Computed values

r²SCAN predicts that AlLa2N3 (space group C2/c, No. 15) has a shear modulus of 66.1 GPa, a Young's modulus of 170 GPa, a Poisson ratio of 0.29, a density of 6.26 g/cm³, a hydrostatic bulk modulus of 131 GPa and a universal anisotropy index of 0.73.
r²SCAN gives CaIn5Rh (space group P4/mmm, No. 123) a shear modulus of 35.1 GPa, a Young's modulus of 89.2 GPa, a Poisson ratio of 0.27, a density of 7.32 g/cm³, a hydrostatic bulk modulus of 64.5 GPa and a universal anisotropy index of 0.10.
r²SCAN predicts that Cu3NaO12Ru4 (space group Im-3, No. 204) has a shear modulus of 105 GPa, a Young's modulus of 273 GPa, a Poisson ratio of 0.31, a density of 6.69 g/cm³, a hydrostatic bulk modulus of 237 GPa and a universal anisotropy index of 0.41.
r2SCAN+rVV10 predicts that La5NiTe2 (space group Pbam) has a shear modulus of 23.5 GPa, a Young's modulus of 60.9 GPa, a Poisson ratio of 0.29, a density of 6.92 g/cm³, a hydrostatic bulk modulus of 47.7 GPa and a universal anisotropy index of 1.2.
r²SCAN gives Mg5PtRh4 (space group P4/mmm, No. 123) a shear modulus of 65.4 GPa, a Young's modulus of 168 GPa, a Poisson ratio of 0.28, a density of 8.14 g/cm³, a hydrostatic bulk modulus of 130 GPa and a universal anisotropy index of 0.37.
r²SCAN predicts that AgCaCu4 (space group F-43m, No. 216) has a shear modulus of 35.1 GPa, a Young's modulus of 94.3 GPa, a Poisson ratio of 0.34, a density of 7.44 g/cm³, a hydrostatic bulk modulus of 99.5 GPa and a universal anisotropy index of 0.02.
r2SCAN+rVV10 predicts that Ga2NiS4 (space group P-3m1, No. 164) has a shear modulus of 27.2 GPa, a Young's modulus of 68.2 GPa, a Poisson ratio of 0.25, a density of 3.99 g/cm³, a hydrostatic bulk modulus of 40.5 GPa and a universal anisotropy index of 2.4.
r²SCAN predicts that AlCHfTa (space group P-6m2, No. 187) has a shear modulus of 125 GPa, a Young's modulus of 304 GPa, a Poisson ratio of 0.21, a density of 10.9 g/cm³, a hydrostatic bulk modulus of 177 GPa and a universal anisotropy index of 0.07.
r²SCAN gives B2Co3Zr (space group P6/mmm, No. 191) a shear modulus of 145 GPa, a Young's modulus of 367 GPa, a Poisson ratio of 0.27, a density of 7.90 g/cm³, a hydrostatic bulk modulus of 263 GPa and a universal anisotropy index of 0.73.
r²SCAN predicts that Y3Rh2Ag (space group P4/mmm) has a shear modulus of 31.5 GPa, a Young's modulus of 85.1 GPa, a Poisson ratio of 0.35, a density of 7.56 g/cm³, a hydrostatic bulk modulus of 95.0 GPa and a universal anisotropy index of 0.07.
r2SCAN+rVV10 gives Bi4Ca12N3P (space group Im-3m, No. 229) a shear modulus of 45.6 GPa, a Young's modulus of 107 GPa, a Poisson ratio of 0.17, a density of 4.64 g/cm³, a hydrostatic bulk modulus of 54.7 GPa and a universal anisotropy index of 0.05.
In experiments on BaSe2 (C2/c), the density is 4.94 g/cm³ (ThC2 type, X-ray diffraction). r2SCAN+rVV10 predicts that BaSe2 (space group C2/c) has a shear modulus of 13.0 GPa, a Young's modulus of 34.7 GPa, a Poisson ratio of 0.34, a density of 4.96 g/cm³, a hydrostatic bulk modulus of 34.6 GPa and a universal anisotropy index of 1.1.
r2SCAN+rVV10 predicts that Br4OsY4 (space group C2/c, No. 15) has a shear modulus of 21.2 GPa, a Young's modulus of 54.4 GPa, a Poisson ratio of 0.28, a density of 5.64 g/cm³, a hydrostatic bulk modulus of 41.0 GPa and a universal anisotropy index of 1.4.
r²SCAN gives Ni3SiY4 (space group Pmm2, No. 25) a shear modulus of 25.1 GPa, a Young's modulus of 68.2 GPa, a Poisson ratio of 0.36, a density of 5.60 g/cm³, a hydrostatic bulk modulus of 79.8 GPa and a universal anisotropy index of 0.58.
r2SCAN+U predicts that post-perovskite CoF3Na has a shear modulus of 30.3 GPa, a Young's modulus of 79.6 GPa, a Poisson ratio of 0.31, a density of 4.05 g/cm³, a hydrostatic bulk modulus of 70.1 GPa and a universal anisotropy index of 0.77.
In experiments on CNi3 (trigonal, R-3c), the density is 7.957 g/cm³. r²SCAN gives CNi3 (space group R-3c, No. 167) a shear modulus of 71.3 GPa, a Young's modulus of 193 GPa, a Poisson ratio of 0.35, a density of 8.15 g/cm³, a hydrostatic bulk modulus of 217 GPa and a universal anisotropy index of 0.66.
r²SCAN gives Mg3NiRh2Sn3 (space group P-62m, No. 189) a shear modulus of 44.7 GPa, a Young's modulus of 117 GPa, a Poisson ratio of 0.31, a density of 7.29 g/cm³, a hydrostatic bulk modulus of 100 GPa and a universal anisotropy index of 0.43.
In the lab, CdP2 (Pna21) shows a density of 4.19 g/cm³ (α, single crystal, directly measured density). r²SCAN gives orthorhombic CdP2 a shear modulus of 30.1 GPa, a Young's modulus of 77.6 GPa, a Poisson ratio of 0.29, a density of 4.12 g/cm³, a hydrostatic bulk modulus of 61.8 GPa and a universal anisotropy index of 0.21.
r²SCAN predicts that LaNi2Sc (space group Amm2, No. 38) has a shear modulus of 24.7 GPa, a Young's modulus of 66.6 GPa, a Poisson ratio of 0.35, a density of 6.46 g/cm³, a hydrostatic bulk modulus of 71.2 GPa and a universal anisotropy index of 0.39.
r2SCAN+U+rVV10 gives In2CrTiF8 (space group P-1) a shear modulus of 23.5 GPa, a Young's modulus of 59.4 GPa, a Poisson ratio of 0.26, a density of 4.66 g/cm³, a hydrostatic bulk modulus of 41.4 GPa and a universal anisotropy index of 2.3.
r²SCAN predicts that Ba2GaMg2 (space group C2/c, No. 15) has a shear modulus of 13.0 GPa, a Young's modulus of 32.9 GPa, a Poisson ratio of 0.26, a density of 3.80 g/cm³, a hydrostatic bulk modulus of 23.1 GPa and a universal anisotropy index of 0.45.
r2SCAN+rVV10 gives GaLa3MnSe7 (space group P63, No. 173) a shear modulus of 25.6 GPa, a Young's modulus of 66.2 GPa, a Poisson ratio of 0.29, a density of 5.92 g/cm³, a hydrostatic bulk modulus of 53.3 GPa and a universal anisotropy index of 1.0.
r²SCAN predicts that LaV3O9 (space group P21/m) has a shear modulus of 21.4 GPa, a Young's modulus of 58.6 GPa, a Poisson ratio of 0.37, a density of 4.19 g/cm³, a hydrostatic bulk modulus of 61.4 GPa and a universal anisotropy index of 9.8.
r²SCAN gives CGeSc4Si (space group Cmcm, No. 63) a shear modulus of 68.3 GPa, a Young's modulus of 166 GPa, a Poisson ratio of 0.22, a density of 3.68 g/cm³, a hydrostatic bulk modulus of 98.3 GPa and a universal anisotropy index of 0.41.